Calculated properties

1. BN in F-43m, Sb migration by the interstitial mechanism, path: the lowest for long-range travel, charge -1: r2SCAN (remark: a rival form or path lies close; not checked against measurements) migration barrier at a hydrostatic volumetric strain of -1.5% 5.903 eV, migration barrier at a hydrostatic volumetric strain of +1.5% 5.487 eV, diffusion barrier with -2% equibiaxial strain applied in the (001) plane (most favourable orientation) 6.416 eV, diffusion barrier with +2% equibiaxial strain applied in the (001) plane (most favourable orientation) 5.188 eV, minimum hopping barrier among orientations at ε = -1% under uniaxial stress σ ∥ [110] 5.861 eV, minimum hopping barrier among orientations at ε = +1% under uniaxial stress σ ∥ [110] 5.627 eV